Computed values

Within r2SCAN, TeO3 (Pnna) is found to have an rms atomic displacement of tellurium per Cartesian direction at 298 K of 0.065 angstrom and an rms atomic displacement of oxygen per Cartesian direction at 298 K of 0.086 angstrom.
Within r2SCAN, VHfP (Pnma) is found to have an rms atomic displacement of hafnium per Cartesian direction at 298 K of 0.054 angstrom, an rms atomic displacement of vanadium per Cartesian direction at 298 K of 0.056 angstrom and an rms atomic displacement of phosphorus per Cartesian direction at 298 K of 0.059 angstrom.
WTa (Imma) was studied in r2SCAN, where its rms atomic displacement of tantalum per Cartesian direction at 298 K equals 0.054 angstrom and its rms atomic displacement of tungsten per Cartesian direction at 298 K equals 0.052 angstrom.
Within r2SCAN, Bi4Ge3O12 (I-43d) is found to have an rms atomic displacement of bismuth per Cartesian direction at 298 K of 0.084 angstrom, an rms atomic displacement of germanium per Cartesian direction at 298 K of 0.075 angstrom and an rms atomic displacement of oxygen per Cartesian direction at 298 K of 0.113 angstrom.
Within r2SCAN, FePrGe3 (I4mm) is found to have an rms atomic displacement of praseodymium per Cartesian direction at 298 K of 0.084 angstrom, an rms atomic displacement of iron per Cartesian direction at 298 K of 0.071 angstrom and an rms atomic displacement of germanium per Cartesian direction at 298 K of 0.090 angstrom.
Within r2SCAN+rVV10, SnO (Pmn2_1) is found to have an rms atomic displacement of tin per Cartesian direction at 298 K of 0.117 angstrom and an rms atomic displacement of oxygen per Cartesian direction at 298 K of 0.124 angstrom.
Ni2PrB2C (I4/mmm) was studied in r2SCAN, where its rms atomic displacement of praseodymium per Cartesian direction at 298 K equals 0.067 angstrom, its rms atomic displacement of nickel per Cartesian direction at 298 K equals 0.070 angstrom, its rms atomic displacement of boron per Cartesian direction at 298 K equals 0.079 angstrom and its rms atomic displacement of carbon per Cartesian direction at 298 K equals 0.074 angstrom.
X1 phase Y2SiO5 was studied in r2SCAN, where its rms atomic displacement of yttrium per Cartesian direction at 298 K equals 0.067 angstrom, its rms atomic displacement of silicon per Cartesian direction at 298 K equals 0.062 angstrom and its rms atomic displacement of oxygen per Cartesian direction at 298 K equals 0.084 angstrom.
JDF-L1 (Na2TiSi4O11·2H2O) was studied in r2SCAN, where its rms atomic displacement of sodium per Cartesian direction at 298 K equals 0.130 angstrom, its rms atomic displacement of titanium per Cartesian direction at 298 K equals 0.082 angstrom, its rms atomic displacement of hydrogen per Cartesian direction at 298 K equals 0.207 angstrom, its rms atomic displacement of silicon per Cartesian direction at 298 K equals 0.088 angstrom and its rms atomic displacement of oxygen per Cartesian direction at 298 K equals 0.146 angstrom.
Within r2SCAN, barringerite (Fe2P) is found to have an rms atomic displacement of iron per Cartesian direction at 298 K of 0.067 angstrom and an rms atomic displacement of phosphorus per Cartesian direction at 298 K of 0.066 angstrom.
TiHf2S6 (C2/m) was studied in r2SCAN+rVV10, where its rms atomic displacement of hafnium per Cartesian direction at 298 K equals 0.094 angstrom, its rms atomic displacement of titanium per Cartesian direction at 298 K equals 0.132 angstrom and its rms atomic displacement of sulfur per Cartesian direction at 298 K equals 0.088 angstrom.
Within r2SCAN, Zr2Ru3Sb2 (R3m) is found to have an rms atomic displacement of zirconium per Cartesian direction at 298 K of 0.060 angstrom, an rms atomic displacement of ruthenium per Cartesian direction at 298 K of 0.058 angstrom and an rms atomic displacement of antimony per Cartesian direction at 298 K of 0.061 angstrom.
Within r2SCAN, PdRuZr2Sb2 (I-42d) is found to have an rms atomic displacement of zirconium per Cartesian direction at 298 K of 0.065 angstrom, an rms atomic displacement of ruthenium per Cartesian direction at 298 K of 0.063 angstrom, an rms atomic displacement of palladium per Cartesian direction at 298 K of 0.069 angstrom and an rms atomic displacement of antimony per Cartesian direction at 298 K of 0.066 angstrom.
InMg2BiO6 (R3) was studied in r2SCAN, where its rms atomic displacement of bismuth per Cartesian direction at 298 K equals 0.056 angstrom, its rms atomic displacement of magnesium per Cartesian direction at 298 K equals 0.073 angstrom, its rms atomic displacement of indium per Cartesian direction at 298 K equals 0.064 angstrom and its rms atomic displacement of oxygen per Cartesian direction at 298 K equals 0.074 angstrom.
Sn2Lu2O7 (Fd-3m) was studied in r2SCAN, where its rms atomic displacement of lutetium per Cartesian direction at 298 K equals 0.078 angstrom, its rms atomic displacement of tin per Cartesian direction at 298 K equals 0.052 angstrom and its rms atomic displacement of oxygen per Cartesian direction at 298 K equals 0.077 angstrom.
Be8Na5RbO11 (P-1) was studied in r2SCAN, where its rms atomic displacement of rubidium per Cartesian direction at 298 K equals 0.117 angstrom, its rms atomic displacement of sodium per Cartesian direction at 298 K equals 0.138 angstrom, its rms atomic displacement of beryllium per Cartesian direction at 298 K equals 0.087 angstrom and its rms atomic displacement of oxygen per Cartesian direction at 298 K equals 0.094 angstrom.
rhombohedral AlLaO3 was studied in r2SCAN, where its rms atomic displacement of lanthanum per Cartesian direction at 298 K equals 0.063 angstrom, its rms atomic displacement of aluminum per Cartesian direction at 298 K equals 0.055 angstrom and its rms atomic displacement of oxygen per Cartesian direction at 298 K equals 0.076 angstrom.
CoVB3 (Cmcm) was studied in r2SCAN, where its rms atomic displacement of vanadium per Cartesian direction at 298 K equals 0.047 angstrom, its rms atomic displacement of cobalt per Cartesian direction at 298 K equals 0.052 angstrom and its rms atomic displacement of boron per Cartesian direction at 298 K equals 0.058 angstrom.
BiAg6F12 (P-1) was studied in r2SCAN, where its rms atomic displacement of silver per Cartesian direction at 298 K equals 0.145 angstrom, its rms atomic displacement of bismuth per Cartesian direction at 298 K equals 0.118 angstrom and its rms atomic displacement of fluorine per Cartesian direction at 298 K equals 0.181 angstrom.
Al3YN4 (Cm) was studied in r2SCAN, where its rms atomic displacement of yttrium per Cartesian direction at 298 K equals 0.067 angstrom, its rms atomic displacement of aluminum per Cartesian direction at 298 K equals 0.065 angstrom and its rms atomic displacement of nitrogen per Cartesian direction at 298 K equals 0.070 angstrom.
Within r2SCAN+rVV10, SrCaMgSbAs (Cmc21) is found to have an rms atomic displacement of strontium per Cartesian direction at 298 K of 0.115 angstrom, an rms atomic displacement of calcium per Cartesian direction at 298 K of 0.107 angstrom, an rms atomic displacement of magnesium per Cartesian direction at 298 K of 0.104 angstrom, an rms atomic displacement of antimony per Cartesian direction at 298 K of 0.094 angstrom and an rms atomic displacement of arsenic per Cartesian direction at 298 K of 0.105 angstrom.
Within r2SCAN+rVV10, InYSeS (P-6m2) is found to have an rms atomic displacement of yttrium per Cartesian direction at 298 K of 0.095 angstrom, an rms atomic displacement of indium per Cartesian direction at 298 K of 0.239 angstrom, an rms atomic displacement of selenium per Cartesian direction at 298 K of 0.098 angstrom and an rms atomic displacement of sulfur per Cartesian direction at 298 K of 0.102 angstrom.
cuprite (Cu2O) was studied in r2SCAN, where its rms atomic displacement of copper per Cartesian direction at 298 K equals 0.157 angstrom and its rms atomic displacement of oxygen per Cartesian direction at 298 K equals 0.151 angstrom.
ordered MgSe0.75S0.25 (Pmn2_1) was studied in r2SCAN+rVV10, where its rms atomic displacement of magnesium per Cartesian direction at 298 K equals 0.122 angstrom, its rms atomic displacement of selenium per Cartesian direction at 298 K equals 0.114 angstrom and its rms atomic displacement of sulfur per Cartesian direction at 298 K equals 0.111 angstrom.
LaHBr2 (P6_3/mmc) was studied in r2SCAN+rVV10, where its rms atomic displacement of lanthanum per Cartesian direction at 298 K equals 0.102 angstrom, its rms atomic displacement of hydrogen per Cartesian direction at 298 K equals 0.162 angstrom and its rms atomic displacement of bromine per Cartesian direction at 298 K equals 0.123 angstrom.
Within r2SCAN, SrCaSi (Pnma) is found to have an rms atomic displacement of strontium per Cartesian direction at 298 K of 0.118 angstrom, an rms atomic displacement of calcium per Cartesian direction at 298 K of 0.107 angstrom and an rms atomic displacement of silicon per Cartesian direction at 298 K of 0.104 angstrom.
Within r2SCAN+U+rVV10, VNaCs2Cl6 (Fm-3m) is found to have an rms atomic displacement of cesium per Cartesian direction at 298 K of 0.143 angstrom, an rms atomic displacement of sodium per Cartesian direction at 298 K of 0.130 angstrom, an rms atomic displacement of vanadium per Cartesian direction at 298 K of 0.101 angstrom and an rms atomic displacement of chlorine per Cartesian direction at 298 K of 0.141 angstrom.
Zn2Ba2AsPO (Cm) was studied in r2SCAN, where its rms atomic displacement of barium per Cartesian direction at 298 K equals 0.102 angstrom, its rms atomic displacement of zinc per Cartesian direction at 298 K equals 0.099 angstrom, its rms atomic displacement of arsenic per Cartesian direction at 298 K equals 0.090 angstrom, its rms atomic displacement of phosphorus per Cartesian direction at 298 K equals 0.092 angstrom and its rms atomic displacement of oxygen per Cartesian direction at 298 K equals 0.106 angstrom.
Al2CO (I-42d) was studied in r2SCAN, where its rms atomic displacement of aluminum per Cartesian direction at 298 K equals 0.064 angstrom, its rms atomic displacement of carbon per Cartesian direction at 298 K equals 0.066 angstrom and its rms atomic displacement of oxygen per Cartesian direction at 298 K equals 0.067 angstrom.
GaRuFeTa (F-43m) was studied in r2SCAN, where its rms atomic displacement of tantalum per Cartesian direction at 298 K equals 0.050 angstrom, its rms atomic displacement of iron per Cartesian direction at 298 K equals 0.057 angstrom, its rms atomic displacement of ruthenium per Cartesian direction at 298 K equals 0.050 angstrom and its rms atomic displacement of gallium per Cartesian direction at 298 K equals 0.061 angstrom.
Within r2SCAN, CuMgP2O7 (P-1) is found to have an rms atomic displacement of copper per Cartesian direction at 298 K of 0.088 angstrom, an rms atomic displacement of magnesium per Cartesian direction at 298 K of 0.077 angstrom, an rms atomic displacement of phosphorus per Cartesian direction at 298 K of 0.064 angstrom and an rms atomic displacement of oxygen per Cartesian direction at 298 K of 0.089 angstrom.
Pd3TlO4 (Fm-3m) was studied in r2SCAN, where its rms atomic displacement of thallium per Cartesian direction at 298 K equals 0.161 angstrom, its rms atomic displacement of palladium per Cartesian direction at 298 K equals 0.067 angstrom and its rms atomic displacement of oxygen per Cartesian direction at 298 K equals 0.075 angstrom.